Calculated properties

RuCo2Ni2Al5 (Cm) by MS-PBEl → mean density of states in a window of roughly ±0.4 eV centred on E_F 0.267 states/eV per atom, DOS spin polarization near E_F 25.44 %, largest on-site spin moment 1.099 μB
ScPd2Zn3 (P6/mmm), Cd_Zn, substituted fraction x = 1/18 by HSE → mean density of states in a window of roughly ±0.4 eV centred on E_F 0.453 states/eV per atom
Au3SbBi2, thin film exposing the (100) face, ~14 Å thick ({11-20} of the parent hexagonal lattice) by GGA-PBEsol → workfunction 4.25 eV
VW3N4 (Imm2) by GGA-PBEsol → bulk modulus 392 GPa
Ca2IrPt3Si4 (P-4m2), neutral Si vacancy (site 2 of 3), 30-atom cell, from the pure elements by GGA-PBEsol → defect formation energy 1.61 eV
LaYGaAl (F-43m), neutral V_Al, relative to the pure elements, supercell of 32 atoms by HSE (remark: doubtful: it includes the strain energy of another functional's geometry) → defect formation energy 1.05 eV
Sc3Ru2Ga (P4/mmm), (110) slab, 9.1 Å thick film by PET-MAD-S 1.6 (machine-learned potential) → surface energy per unit area 1.90 J m⁻²
CaPS3, Se_P in a sheet, substituted fraction x = 1/6 by PBEsol+D3(BJ) (remark: doubtful: the cell's symmetry or starting geometry may have kept it from a lower structure) → EA 5.75 eV
Sc2AsTe (C2/m) by HSE → average volume per atom 22.7 Å³ per atom
Y5NiSe4 (I4/m), Br substituting for Se, 1 in 12 by GGA-PBEsol → mean density of states in a window of roughly ±0.4 eV centred on E_F 0.589 states/eV per atom
La2Ir2Ni (C2/m) by optB88-vdW → mean density of states in a window of roughly ±0.4 eV centred on E_F 0.669 states/eV per atom
ZrCuGe (P4/nmm) by r2SCAN+rVV10 → mean density of states in a window of roughly ±0.4 eV centred on E_F 0.369 states/eV per atom